Computed values

formula & system & method & remark & result \\
\hline
Zn₀.₆₇Mg₀.₃₃O (wurtzite), Si content 4.17% of cation sites, compensating cation vacancies 4.17% of cation sites & σ = 0, monodomain, single SQS configuration, Zn₂₈Mg₁₆Si₂O₄₈ & DFT (LDA) & not checked against measurements & e33 piezoelectric coefficient 1.51 C/m²; e31 piezoelectric coefficient -0.56 C/m²; e15 piezoelectric coefficient -0.45 C/m²; effective piezoelectric stress coefficient e31,f of a clamped film -1.42 C/m² \\
otherwise clean GaP(110) & reaction CH3* + H* → CH4(g) (recombinative desorption) at two top atoms that face each other across a trough (Ga-CH3 and P-H), 1.25 nm² cell & RPBE//r²SCAN+rVV10 & r2SCAN+rVV10 missed its lab check on barriers & activation energy 1.34 eV; reverse barrier from the adsorbed products 1.97 eV \\
unmodified (-111) face of monoclinic-phase ZrO₂ & etch step SF6(g) → F (on 1 Zr) + F (on 2 Zr) + SF4 (on 1 Zr), where the SF4 is held only through its F, with no bond from its S to the surface (SF6 breaking its S-F bond), surface area of 1.33 nm² per cell & r²SCAN+rVV10 & not checked against measurements & ΔE_rxn for the same dissociation from isolated reactants to the lowest-energy product located (not necessarily the bonding shown in the equation) -2.10 eV \\
m-HfO₂ & (Oᵢ + W_Hf) complex, charge +1, spin 1/2, about C1 symmetry, nucleus: Hf with 7 O at 2.05 to 2.27 Å, 3.05 Å from the atom with the most spin & DD-PBE0 on HSE06 geometries & this charge is never the stable one & atomic spin population (Voronoi partitioning) -0.009 electrons \\
alpha-quartz SiO₂ & (Naᵢ + Hf_Si) complex, net magnetization 1 μB (q = 0), 0 μB (q = -1) & HISS & one charge is never the lowest (negative U); a lower electronic state was found; one vibration describes it poorly; such values missed their lab check & S (q = 0, from the q = -1 geometry) 82; 1D effective phonon energy ħΩ, charge 0, 0/-1 CCD 37 meV; S (q = -1, from the q = 0 geometry) 85; 1D effective phonon energy ħΩ, charge -1, 0/-1 CCD 33 meV; free-to-bound emission linewidth at 0 K (hole capture in charge state -1) 0.52 eV \\
Ga vacancy near the interface of coherently strained Al₀.₂₅Ga₀.₇₅N on GaN(0001) & d = 3.6 Å from interface 1 into GaN, (0001) Ga-face of GaN abutting Al₀.₂₅Ga₀.₇₅N, NN: 4 N & DFT-HSE06 & one site in one model; a metastable level; the defect moves or rebonds away from this site; a broken-symmetry spin state; this method missed its lab check & energy of the +2/+1 transition level relative to the valence-band edge of GaN 0.95 eV; E_CBM(GaN) − ε(+2/+1) 2.26 eV; energy of the +2/+1 transition level relative to the valence-band edge of Al₀.₂₅Ga₀.₇₅N 1.19 eV; E_CBM(Al₀.₂₅Ga₀.₇₅N) − ε(+2/+1) 2.52 eV \\
TaC(001)/m-HfO₂(001)/TaC(001) stack & C atom (bonded to 6 Ta at 2.18 to 2.24 Å; 3.1 Å from the defect's centre; 2.2 Å into the electrode from the electrode's outer plane) at a C vacancy (4.4 Å into the electrode from the electrode's outer plane) in a stack & LAK ΔSCF on r²SCAN geometries & atoms' shifts narrowly missed their lab check; one small model of the interface; the stack has a lower, rebuilt form & C 1s core-level shift relative to the same atom in the defect-free structure 0.16 eV \\
theta-Al₂O₃ & (Mg_Al + F_O) complex, charge -1, spin 1/2, on the O site with 3 Al at a mean 1.83 Å and the Al site with 6 O at a mean 1.93 Å, about C1 symmetry, nucleus: F with 2 Al at 1.85 to 1.89 Å and 1 Mg at 2.14 Å, part of the defect, 1.89 Å from the atom with the most spin & r²SCAN on HSE06 geometries & this charge is never the stable one; in a test radical the isotropic part was over 25% off the all-electron value & isotropic ¹⁹F hyperfine coupling constant 1092 MHz; ¹⁹F axial hyperfine parameter (A∥ − a_iso)/2 52.9 MHz \\
inward diffusion of N at the Al-terminated Al3Ti(110) surface & 1.4 N atoms/nm², from its most stable site up to 2.15 Å deep to that 2.15 to 5 Å deep & RPBE on rescaled rev-vdW-DF2 geometries & not checked against measurements & zero-point-exclusive overall barrier height 1.45 eV \\
(10-10)-cut slab of B4 (wurtzite, P63mc) AlN with 6 cationic layers and vacuum on both sides & unpassivated slab, 3×2 in-plane supercell, 1 Ga in place of Al per 92 Å², dopants in the outermost cation plane & PBEsol on r²SCAN+rVV10 geometries & the same calculation in r2SCAN+rVV10 missed its lab check & E_seg of Ga from mid-film, negative = favorable -0.370 eV per Ga \\
diffusion of the Ru self-interstitial along the coincidence interface of RuAl(110) with N-terminated TiN(111) & domain-matched at 13:21 surface unit cells, 11.3° twist, TiN carrying strains of 1.7% and -1.2% & DFT-PBEsol & the same calculation in r2SCAN missed its lab check; an idealized interface; metastable, as the host can rebuild around the defect & migration barrier along [001] 1.34 eV; migration barrier along [1-10] 1.34 eV; lowest-direction migration energy relative to bulk 1.27 eV; migration barrier in the easiest direction minus the bulk's, plus the segregation energy -0.59 eV \\
Y_Hf point defect close to the interface of amorphous HfO₂ on amorphous SiO₂ & 0.1 Å into the amorphous HfO2 from interface 2, at a site bonded to 7 O, Fermi level at the VBM of amorphous HfO2, against hcp Y and hcp Hf & DFT-HSE06 & one site in one model; a hybrid's energy for a metal is a doubtful reference; not checked against measurements & defect formation energy E_f for q = -1 2.80 eV \\